{"formula": "wurtzite GaN alloyed with Y at 4.17% of the cation sites", "case": "no applied stress, one SQS realization with cell contents Ga46Y2N48", "xc": "HSE06", "remark": "this method missed its lab check", "calculated band gap (counting any defect levels) [eV]": 3.22}
{"formula": "perovskite-phase SrTiO3 with Sr and O vacancies (1 and 1, respectively, per 4 formula units)", "case": "single-domain Cm phase, lowest-energy configuration sampled, clamped at its stress-free lattice, 0 K, pseudocubic axes ordered a ≤ b ≤ c", "xc": "LDA", "remark": "the same calculation in r2SCAN+rVV10 missed its lab check; a very soft mode makes the permittivity uncertain along one axis; functionals disagree over twofold along one direction; functionals disagree on whether it's polar; the cell is polar, so this may be a frozen ferroelectric's response; omits the quantum motion that keeps real SrTiO3 non-polar", "mean static permittivity": 157, "static permittivity along a": 38.7, "static permittivity along b": 21.9, "static permittivity along c": 410}
{"formula": "bare Si0.5Ge0.5(100), with buckled dimers (p(2×2))", "case": "surface Si atom (bonded to Si and 2 Ge, and to Cl of the adsorbate; 0.4 Å below the adsorbate-free surface's top heavy atom) beside reacted MoO2Cl2 (split into ClMoO2 (on Ge and Si) and Cl (on Si)), coverage 0.82 per nm²", "xc": "HSE06 ΔSCF on r2SCAN+rVV10 geometries", "remark": "its lab check passed, but had no case like this; one random arrangement of the alloy; other products may be lower", "core-level Si 2p3/2 binding energy (from the vacuum level of the adsorbate-free surface, calibrated to one measured line) [eV]": 104.71, "core-level Si 2p3/2 binding-energy shift (relative to the substrate's own line) [eV]": 0.49}
{"formula": "α-quartz silica", "case": "carbon substitutional on oxygen neighboring a carbon substitutional on oxygen, defect charge -1, electron spin 1/2, point symmetry ~C1", "xc": "DD-PBE0 on HSE06 geometries", "net spin on all the C atoms [electrons]": 0.77, "net spin on all the O atoms [electrons]": 0.10, "net spin on all the Si atoms [electrons]": 0.13}
{"formula": "Lu6MoSb2", "sg": "P-62m", "case": "at the r2SCAN equilibrium geometry", "xc": "LAK + Boltzmann transport with a constant mean free path", "remark": "the same calculation in r2SCAN missed its lab check; without dispersion, so weakly bound layers or chains may lie too far apart; so anisotropic that a polycrystal's value can lie far from the mean", "apparent carrier density from the size of the mean Hall coefficient at 295 K [×10²² cm⁻³]": 0.189, "Hall mobility at 295 K per nm of mean free path [cm²/(V s)]": 3.06}
{"formula": "[Ce(H3SiO4)(H2O)7]3+ in water", "case": "square antiprismatic, singlet, ligand bound by 1 O, protonated at O ×3; ligand, in any protonation state: silicate", "xc": "ωB97M-V/SMD//B3LYP-D4 with no outer waters", "intrinsic atomic orbital charge on Ce [e]": 1.53, "intrinsic atomic orbital charge on the H3SiO4 ligand [e]": -0.13, "mean intrinsic atomic orbital charge per water ligand [e]": 0.23, "intrinsic atomic orbital charge on the most positive H [e]": 0.442}
{"formula": "aqueous conversion of [Ta(C5H7O2)(OH)4] (octahedral, singlet, ligand bound by 2 carbonyl O) to [Ta(C5H7O2)(OH)4(H2O)] (pentagonal bipyramidal, singlet, ligand bound by 2 carbonyl O)", "case": "balanced by liquid water; ligand, in any protonation state: acetylacetonate", "xc": "ωB97M-V/SMD//B3LYP-D4 with no outer waters", "remark": "not checked against measurements", "standard Gibbs energy change at 25 °C [kJ/mol]": 34.5}
{"formula": "InP(110) slab, initially bare, with F surface coverage of 4.1 atoms per square nanometre", "case": "1.47 nm² surface cell", "xc": "r2SCAN+rVV10", "remark": "a rebuilt layer, which a real surface needn't reach; from a provisional projection", "mean F-P ICOHP (added F bonded to 1 P) [eV]": -9.28, "mean F-P bond order ICOBI (added F bonded to 1 P)": 0.72}
{"formula": "low-density non-crystalline InGaZnO4 (mass density 5.24 g/cm³)", "case": "Ga atom (bonded to 4 O; 3.64 Å from the defect) at an O vacancy (charge +2; the missing O was bonded to 2 Ga and 1 Zn; nearest metals Zn at 1.7 Å, Ga at 2.6 Å, Ga at 2.8 Å, Ga at 3.6 Å and Ga at 3.7 Å)", "xc": "r2SCAN", "remark": "such values missed their lab check; a learned potential made the glass; includes a lasting rearrangement of the glass", "quadrupole coupling C_Q of ⁷¹Ga [MHz]": -18.2, "field-gradient asymmetry η": 0.69}
{"formula": "gas-phase ion-pair formation e⁻ + Al(C5Me5)Me → Al(C5Me5)⁺ + CH3⁻ + e⁻", "xc": "ωB97M-V//ωB97X-D3(BJ)", "remark": "not checked against measurements", "thermochemical threshold energy at 0 K [eV]": 8.09}
{"formula": "bare (-111) surface of monoclinic ZrO2", "case": "reaction SiMe3(NMe2) → SiMe3* + NMe2* (dissociative adsorption), 1.33 nm² surface cell", "xc": "r2SCAN+rVV10", "length of the new Si-O bond in the product [Å]": 1.69, "length of the new N-Zr bond in the product [Å]": 2.12}
{"formula": "N(CH3)2 adlayer on the Si-terminated WSi2(112) surface (tetragonal phase)", "case": "surface cell area 1.24 nm²", "xc": "rev-vdW-DF2", "work function (0.8 per nm²) [eV]": 4.25, "mean Bader charge per adsorbate (0.8 per nm²) [e]": -0.73, "work function (1.6 per nm²) [eV]": 4.00, "mean Bader charge per adsorbate (1.6 per nm²) [e]": -0.74, "work function (2.4 per nm²) [eV]": 3.86, "mean Bader charge per adsorbate (2.4 per nm²) [e]": -0.74}
{"formula": "monoclinic HfO2", "sg": "P21/c", "case": "Re on Hf's site, net spin 3 μB at charge -2 and 2 μB at charge -3, in a metastable form at charge -3", "xc": "DD-r2SCAN", "remark": "one charge is never the lowest (negative U); the spin is unsure; the host also self-traps holes; such values missed their lab check", "vertical emission energy if radiative (hole capture at charge -3) [eV]": 5.13}
{"formula": "O interstitial in an amorphous Ga-Zn mixed oxide (Ga:Zn = 1:5 by moles of metal)", "case": "peroxide configuration when the defect charge is 0, one O coordinated by Ga (1.94 Å) and two Zn (2.05, 2.23 Å), the other by two Zn (1.97, 2.14 Å), Fermi energy at the conduction band edge, relative to ½O2", "xc": "HSE06", "remark": "a learned potential made the glass; not checked against measurements, and a related check on crystals missed; a single hole may be bound too weakly; one site in one model; a lower form of another sort isn't counted", "formation energy (charge -1) [eV]": 0.15}
{"formula": "surface reaction cyclo[CCHCHCHCHCH](ads) → cyclo[CCCHCHCHCH](ads) + H(ads) on Ru(0001)", "xc": "rev-vdW-DF2", "remark": "this method missed its lab check", "activation barrier from the adsorbed reactant [eV]": 1.08}
{"formula": "amorphous TiO2 surface bearing 4.1 OH groups per nm²", "case": "reaction O-[C6H11]* + MoO2Cl2 → O-MoOCl2(O[C6H11])* at a full inhibitor layer of 3-hexyne (bound by hexyne + H* → C6H11*; 2.7 per nm²), supercell area 1.46 nm², p_gas = 10 Pa", "xc": "transition-state theory on optB88-vdW//r2SCAN+rVV10", "remark": "not checked against measurements; an unconfirmed saddle; one patch of a glass that a learned potential made; with estimated vibrations", "log10 of the rate constant of the reaction from the adsorbed state in s⁻¹ (400 °C)": 5.4}
{"formula": "RuAl(110) slab, initially bare, with Cl surface coverage of 12.0 atoms per square nanometre", "case": "1.00 nm² surface cell", "xc": "r2SCAN+rVV10", "remark": "a rebuilt layer, which a real surface needn't reach; r2SCAN+rVV10's magnetism here may be an artefact", "mean Bader charge before the modification (surface Ru bonded to 1 Cl of the added atoms) [e]": -1.83, "mean Bader charge after the modification (surface Ru bonded to 1 Cl of the added atoms) [e]": -1.00, "mean length of the intact back bonds to Al before the modification (surface Ru bonded to 1 Cl of the added atoms) [Å]": 2.577, "mean length of the intact back bonds to Al after the modification (surface Ru bonded to 1 Cl of the added atoms) [Å]": 2.607}
{"formula": "amorphous ternary oxide containing indium and gallium in a mole ratio of 1 to 5", "case": "O atom (bonded to 3 Ga; 3.13 Å from the defect) at an O vacancy (charge 0; the missing O was bonded to 1 In and 2 Ga; nearest metals In at 1.5 Å, Ga at 1.8 Å, Ga at 2.5 Å, Ga at 3.4 Å and Ga at 3.7 Å)", "xc": "r2SCAN", "remark": "such values missed their lab check; a learned potential made the glass", "quadrupole coupling C_Q of ¹⁷O [MHz]": 6.87, "field-gradient asymmetry η": 0.16}
{"formula": "gaseous SnCl2(acac)", "case": "name: (acetylacetonato)dichlorotin", "xc": "ωB97M-V//ωB97X-D3(BJ)", "remark": "not checked against measurements", "adiabatic ionization energy [eV]": 6.61}
{"formula": "tetragonal (P42/nmc) Hf0.5Zr0.5O2 with Gd on 6.25% of the cation sites and compensating vacancies on 1.56% of the O sites", "case": "clamped to the polar phase's (001) plane at -1% biaxial strain, in its own lowest orientation, one quasi-random Hf15Zr15Gd2O63 cell", "xc": "r2SCAN+rVV10", "remark": "this method missed its lab check; the tetragonal cell is distorted, and is tetragonal only on average", "energy relative to the polar Pca21 film [meV per formula unit]": 28.7}
{"formula": "nickel monoaluminide", "sg": "Pm-3m", "case": "freestanding (110) thin film (t = 1.21 nm), 6 atomic layers thick, top surface covered by an ordered hydrogen overlayer at 8.6 atoms nm⁻², T = 300 K, current ∥ [001], from atomic-sphere projections", "xc": "r2SCAN", "share of the ballistic conductance (layer 6 from the top, Al/Ni) [%]": 20.4}
{"formula": "amorphous Al2O3 surface bearing 7.2 OH groups per nm²", "case": "reaction O-H* + MoO2Cl2 → O-MoO2Cl* + HCl at a full inhibitor layer of dichlorodimethylsilane (bound by SiMe2Cl2 + H* → SiC2H6Cl* + HCl; 3.6 per nm²), 1.11 nm² supercell", "xc": "r2SCAN+rVV10", "remark": "one patch of a glass that a learned potential made; the slab has a lower form", "reacting H-Cl distance at the transition state [Å]": 1.34, "reacting Mo-O distance at the transition state [Å]": 1.98, "reacting O-H distance at the transition state [Å]": 1.65, "reacting Mo-Cl distance at the transition state [Å]": 2.74}
{"formula": "Mo-Te vacancy pair on neighboring sites in free-standing single-layer 2H-MoTe2", "xc": "HSE06", "remark": "may be a broken-symmetry spin state; such sites, shapes and spins missed their lab check", "net spin moment (charge +1) [μB]": 1, "net spin moment (charge 0) [μB]": 0.0, "net spin moment (charge -1) [μB]": 1, "net spin moment (charge -2) [μB]": 0.0}
{"formula": "Rh2Ga9", "sg": "P2_1/c", "case": "r2SCAN-relaxed structure, b < a < c", "xc": "r2SCAN+SOC", "product ρλ of resistivity and mean free path (constant mean free path, from the conductivity's mean over directions) [×10⁻¹⁶ Ω m²]": 27.0}